With r2SCAN, we obtain for ordered Hg₀.₈Zn₀.₂Se₀.₂Te₀.₈ in R3m, no. 160 (+1% uniaxial strain along [0001]) a volume of 33.1 Å3/atom.

Calculations on Co1 Ni2 O6 Ta1 in R3, no. 146 with r2SCAN yield a volume of 10.2 Å3/atom.

Calculations on Hf1 S4 Se2 Zr2 in P3̄m1, no. 164 with rev-vdW-DF2 yield a volume of 23.1 Å3/atom.

With HSE06, we obtain for Al10 Ti1 W1 in P312, no. 149 a volume of 15.6 Å3/atom.

Calculations on ordered Ga₀.₁₂₅Al₀.₈₇₅P₀.₂₅As₀.₇₅ in Pm, no. 6 (+2% biaxial strain in the (100) plane) with PBEsol yield a volume of 22.8 Å3/atom.

Calculations on Ca1 I6 Li2 Mg1 in R3, no. 146 with SevenNet-l3i5 (machine-learned potential) yield a volume of 34.2 Å3/atom.

Calculations on Ca3 Nd1 Pd4 in P4/mmm, no. 123 with r2SCAN yield a volume of 22.1 Å3/atom.

Calculations on bromoform (CHBr₃) in P6₃, no. 173 (at 4 GPa) with HSE06+D3 yield a volume of 19.7 Å3/atom.

Calculations on N1 Ti2 Zn1 in R3̄m, no. 166 (+0.8% uniaxial strain along [1-100]) with PBEsol yield a volume of 12.7 Å3/atom.

Calculations on pseudobrookite Sc₂TiO₅ (+1.6% biaxial strain in the (001) plane) with MACE-MPA-0 (machine-learned potential) yield a volume of 13.1 Å3/atom.

With MS2, we obtain for ordered Si₀.₅Ge₀.₅ in P4₁22, no. 91 a volume of 21.4 Å3/atom.

Calculations on C6 F8 O4 in P1̄, no. 2 (at 6 GPa) with vdW-DF3-opt2 yield a volume of 9.5 Å3/atom.

With r2SCAN, we obtain for C3 Ge1 Si2 in Cm, no. 8 (Cm order with 36% unlike pairs) a volume of 10.8 Å3/atom.

Calculations on Hf4Fe4Au2Rh2AlIn3 in Fmm2 with HSE06 (remark: doubtful) yield a volume of 17.1 Å3/atom.

Calculations on Ag1 Ba1 F6 in R3̄m, no. 166 with PBEsol yield a volume of 14.5 Å3/atom.

With r2SCAN, we obtain for ordered CsMg₀.₅Cd₀.₅Sb₀.₇₅As₀.₂₅ in Fmm2, no. 42 (at 0.5 GPa) a volume of 34.7 Å3/atom.

With r2SCAN, we obtain for Ir5 Ni1 in Amm2, no. 38 (at 8 GPa) a volume of 13.5 Å3/atom.

Calculations on Ca1 Hf1 O6 Pb2 in P4mm, no. 99 with r2SCAN yield a volume of 14.6 Å3/atom.

With r2SCAN, we obtain for Ag1 In5 La1 in P4/mmm, no. 123 (-0.75% biaxial strain in the (001) plane) a volume of 25.7 Å3/atom.

Calculations on Ni2 P2 Sr1 in I4/mmm, no. 139 with r2SCAN yield a volume of 16.8 Å3/atom.

With PBEsol, we obtain for Hg1 Pb1 Te3 Zn1 in I4mm, no. 107 (at 3 GPa) a volume of 26.5 Å3/atom.

Calculations on Ir2CuAl4 in R-3m (+1.5% biaxial strain in the (0001) plane) with r2SCAN yield a volume of 14.9 Å3/atom.

With PET-OMat-S (machine-learned potential), we obtain for Ru8 Si1 in I4/mmm, no. 139 (+2.4% uniaxial strain along [110]) a volume of 13.8 Å3/atom.

With PBEsol, we obtain for ordered Hf₀.₂Zr₀.₈N in I4/mmm, no. 139 (+0.75% biaxial strain in the (110) plane) a volume of 11.9 Å3/atom.

Calculations on Ag2 Cu1 In2 in C2/m, no. 12 (-1.5% biaxial strain in the (010) plane) with PET-MAD-S 1.6 (machine-learned potential) yield a volume of 18.3 Å3/atom.

With rev-vdW-DF2, we obtain for As1 Fe2 I1 in R3m, no. 160 (at 3 GPa) a volume of 18.9 Å3/atom.

With HSE06, we obtain for Hf2 N5 Nb1 Ti2 in R3̄m, no. 166 (+1.2% biaxial strain in the (0001) plane) a volume of 10.7 Å3/atom.

Calculations on N2 Nb1 Ti1 in P4/mmm, no. 123 (-1.6% biaxial strain in the (001) plane) with PET-MAD-S 1.6 (machine-learned potential) yield a volume of 9.9 Å3/atom.

With r2SCAN, we obtain for B4 U1 W1 in Cmmm, no. 65 (remark: doubtful) a volume of 10.6 Å3/atom.

Calculations on Ag2CdGeTe4 in I-42m (-4.5% uniaxial strain along [100]) with PBEsol yield a volume of 31.0 Å3/atom.

With r2SCAN, we obtain for Y2CoCuO6 in R-3 a volume of 10.6 Å3/atom.

Calculations on Al1 Pd7 in I4/mmm, no. 139 (-0.8% biaxial strain in the (001) plane) with MACE-MPA-0 (machine-learned potential) yield a volume of 15.1 Å3/atom.